Calculated properties

CuCd6InO8 in P-42m
functional: HSE
average DOS within approximately ±0.4 eV of the Fermi level: 0.124 states/eV per atom
degree of spin polarisation around EF: -48.15 %
maximum spin magnetic moment on a single atom: 0.689 Bohr magnetons